First-principles data

When Hf single atom on pristine 2D hexagonal bilayer SiO$_{2}$, free-standing (adatom at its binding site) is calculated with r2SCAN+rVV10, the Bader effective charge of Hf, positive for electron loss is 1.76 e, the Hirshfeld spin population of Hf, N↑ − N↓ is 1.14 μB, the net spin moment is 2 μB, the nearest-neighbour Hf–O distance is 1.97 Å and the nearest-neighbour Hf–Si distance is 2.74 Å.
We ran r2SCAN+rVV10 on the reaction GeCl4(g) → GeCl3* + Cl* (dissociative adsorption) at neighbouring atoms of two dimers in one row (bare Ge and bare Ge) on H/Si(001)-(2×1), H-covered everywhere but the reaction site (cell cross-section 2.36 nm² parallel to the surface) and found that its bond distance of the new Ge-Ge bond in the product state is 2.44 Å and its bond distance of the new Cl-Ge bond in the product state is 2.18 Å.
When an N atom (in C8H18MoN2; bonded to C and Mo; accepting an H bond from O; one of 2 alike) of the adsorbed product of the step O-Mo(NtBu)2(NMe2)* + H → O-Mo(NtBu)2* + HNMe2 (earlier: Mo(NtBu)2(NMe2)2 binds at O-H and loses NMe2 as HNMe2) on α-cristobalite SiO2(101) with 4.9 single silanols per nm² (coverage 0.61 per nm²) is calculated with PBEsol ΔSCF on r2SCAN+rVV10 geometries (remark: not checked against measurements; the product may have lower forms), the core-level N 1s binding-energy shift (relative to N bonded to C and Mo in gaseous Mo(NtBu)2(NMe2)2) is 0.77 eV.
When a vacancy of oxygen at the 180-degree domain wall on (100) in polar orthorhombic (Pca21) HfO$_{2}$ (tetragonal mode preserved across the wall, polar layers in registry, charge state +2, defect at (0.25, 0.25, 0.25) in the nonpolar parent cell, 4-fold coordinated O site, one defect per 51 Å² of wall, wall motion with O remaining inside its cation tetrahedron) is calculated with PBEsol on r2SCAN+rVV10 geometries (remark: not checked against measurements; depends on the cell's width), the intrinsic domain-wall motion barrier (no defect) for the same wall area is 0.321 eV.
We ran rev-vdW-DF2 + harmonic transition-state theory on indiffusion of atomic hydrogen at the aluminum/iridium-terminated IrAl(110) surface (the most weakly bound atom of an adsorbed layer of 9.8 H atoms/nm² (5 per cell), with the others left on the surface, from its most stable site on the surface to that up to 2.15 Å deep, no tunneling) (remark: not checked against measurements; the saddle leads to a state with another adatom moved) and found that its decadic logarithm of the 200 °C rate coefficient in s⁻¹ is -0.8, its decadic logarithm of the 300 °C rate coefficient in s⁻¹ is 1.6 and its decadic logarithm of the 400 °C rate coefficient in s⁻¹ is 3.3.
We ran transition-state theory on HSE06-D3(BJ)//r2SCAN+rVV10 on (cyclopentadienyl)tris(dimethylamido)hafnium adsorbed on a full inhibitor layer of 2,2,6,6-tetramethyl-3,5-heptanedione (enol) (bound by Hthd + NH2* → C11H19O2* + NH3; 1.7 per nm²), less one molecule per cell, on amorphous Si$_{3}$N$_{4}$ surface with 4.3 NH$_{2}$ nm⁻² and 4.3 NH nm⁻² (10 Pa gas pressure, 1.16 nm² cell) (remark: not checked against measurements; one patch of a glass that a learned potential made; the reference layer relaxed to a lower form; the slab has a lower form; with estimated vibrations) and found that its log10 of the equilibrium fractional coverage by the intact molecule at 250 °C, ignoring reactions is -6.6.
We ran dielectric-dependent range-separated hybrid r2SCAN on CH on Te's site in free-standing monolayer 2H-MoTe2 (remark: a charge is only barely stable) and found that its q at E$_{F}$ = E$_{VBM}$ + E$_{g}$/2 is -1 e, its upper limit of the stable charge-state range is 1 e and its lowest thermodynamically stable charge state is -1 e.
We ran r2SCAN on r2SCAN+rVV10 geometries on a C atom (bonded to 3 H and N; one of 8 alike) of intact adsorbed Zr(NMe2)4 on bare Si(100) p(2×2) surface with tilted dimers (coverage = 0.85/nm2) and found that its C Bader charge (ground state) is 0.39 e, its Bader charge of C with the core hole (hole charge included) is -0.78 e, its Bader electrons gained by the adsorbate upon core-hole creation (overestimates the charge transfer) is 0.30 and its range of initial-state C 1s core-level shifts among like atoms (max − min) is 0.52 eV.